At the DFT-PBE level, Pd₅InSn (No. 160) shows an electronic density of states near the Fermi level (within about 0.2 eV) of 0.508 states/eV per atom.
According to revPBE, In₂O (No. 224) has an electronic density of states near the Fermi level (within about 0.2 eV) of 0.593 states/eV per atom.
At the DFT-PBE level, MnCu₃ (No. 123) (remark: not the ground state) shows an electronic density of states near the Fermi level (within about 0.2 eV) of 0.518 states/eV per atom, a mean magnitude of the group velocity on the Fermi surface of 5.159 10⁵ m/s, a spin polarization near the Fermi level of -44.29 % and a largest atomic spin magnetic moment of 3.412 Bohr magnetons.
At the r²SCAN+rVV10 level, PtSnMoS6 (P3m1) shows an electronic density of states near the Fermi level (within about 0.2 eV) of 0.166 states/eV per atom.
At the vdW-DF-cx level, Au₃InSb (No. 10) (-3% uniaxial strain along [001]) shows an electronic density of states near the Fermi level (within about 0.2 eV) of 0.354 states/eV per atom.
According to rev-vdW-DF2, GaBNP (No. 156) has an electronic density of states near the Fermi level (within about 0.2 eV) of 0.170 states/eV per atom and a mean magnitude of the group velocity on the Fermi surface of 11.41 10⁵ m/s.
At the SCAN level, delta1-MoN shows an electronic density of states near the Fermi level (within about 0.2 eV) of 0.523 states/eV per atom and a mean magnitude of the group velocity on the Fermi surface of 6.575 10⁵ m/s.
At the rev-vdW-DF2 level, HfNi₄Sn (No. 216) shows an electronic density of states near the Fermi level (within about 0.2 eV) of 0.886 states/eV per atom.
According to DFT-PBEsol, a 2D sheet of Ge₂P₂Te (+1.2% biaxial strain in its plane) (remark: doubtful) has an electronic density of states near the Fermi level (within about 0.2 eV) of 0.374 states/eV per atom.
At the DFT (LDA) level, CuO (No. 131) (+1.2% uniaxial strain along [001]) shows an electronic density of states near the Fermi level (within about 0.2 eV) of 0.537 states/eV per atom, a mean magnitude of the group velocity on the Fermi surface of 3.108 10⁵ m/s, an E(ε) − E(0) of 1.168 meV per atom and a σ (uniaxial, tension positive) of 2.953 GPa.
At the revPBE level, NiRhCo₂ (No. 156) shows an electronic density of states near the Fermi level (within about 0.2 eV) of 1.067 states/eV per atom, a mean magnitude of the group velocity on the Fermi surface of 2.968 10⁵ m/s, a spin polarization near the Fermi level of -39.98 % and a largest atomic spin magnetic moment of 1.788 Bohr magnetons.
According to WC, TaGa₃ (No. 139) has an electronic density of states near the Fermi level (within about 0.2 eV) of 0.204 states/eV per atom and a mean magnitude of the group velocity on the Fermi surface of 4.387 10⁵ m/s.
At the revPBE level, Pt₄GeSi₃ (No. 160) shows an electronic density of states near the Fermi level (within about 0.2 eV) of 0.222 states/eV per atom.
According to PBE+D3(BJ), AgSbI4 (P3m1) (remark: doubtful) has an electronic density of states near the Fermi level (within about 0.2 eV) of 0.233 states/eV per atom.
At the DFT-PBEsol level, LiSr₄Mg (No. 97) (-1.5% biaxial strain in the (100) plane) shows an electronic density of states near the Fermi level (within about 0.2 eV) of 1.109 states/eV per atom, an E(ε) − E(0) of 0.758 meV per atom and a mean in-plane stress σ∥ (positive = tensile) of -0.215 GPa.
According to DFT-PBE, GaAlNP (No. 25) (+2% biaxial strain in the (001) plane) (remark: doubtful) has an electronic density of states near the Fermi level (within about 0.2 eV) of 0.018 states/eV per atom.
According to DFT-PBE, WMoSi4 (C2/m) (+2.25% biaxial strain in the (001) plane, other dimensions held) has an electronic density of states near the Fermi level (within about 0.2 eV) of 0.114 states/eV per atom, an E(ε) − E(0) of 21.87 meV per atom and a mean in-plane stress σ∥ (positive = tensile) of 10.87 GPa.
According to revPBE, layered perovskite Sr₂RuO₄ (No. 139) (-1.6% biaxial strain in the (001) plane) has an electronic density of states near the Fermi level (within about 0.2 eV) of 0.453 states/eV per atom and a largest atomic spin magnetic moment of 0.000 Bohr magnetons.
According to WC, Pt2CoNi2Al5 (C2/m) (-0.8% uniaxial strain along [010]) has an electronic density of states near the Fermi level (within about 0.2 eV) of 0.424 states/eV per atom.
At the rev-vdW-DF2 level, ScBN2 (P-6m2) (on the lattice of AlBN2) shows an electronic density of states near the Fermi level (within about 0.2 eV) of 0.437 states/eV per atom and a mean magnitude of the group velocity on the Fermi surface of 2.496 10⁵ m/s.
According to DFT-PBE, V₆GeSi (No. 200) (+0.5% uniaxial strain along [001]) has an electronic density of states near the Fermi level (within about 0.2 eV) of 1.415 states/eV per atom, an E(ε) − E(0) of 0.111 meV per atom and a σ (uniaxial, tension positive) of 0.870 GPa.
According to DFT (r2SCAN), ZrIr₄Zn (No. 216) has an electronic density of states near the Fermi level (within about 0.2 eV) of 0.732 states/eV per atom.
At the DFT-PBEsol level, WMoCo₆ (No. 187) (-1% biaxial strain in the (0001) plane) shows an electronic density of states near the Fermi level (within about 0.2 eV) of 0.812 states/eV per atom, a spin polarization near the Fermi level of -0.16 %, a largest atomic spin magnetic moment of 0.306 Bohr magnetons, an E(ε) − E(0) of 4.778 meV per atom and a mean in-plane stress σ∥ (positive = tensile) of -6.536 GPa.
According to r²SCAN+SOC, Th₂SbN₂ (No. 139) has an electronic density of states near the Fermi level (within about 0.2 eV) of 0.198 states/eV per atom.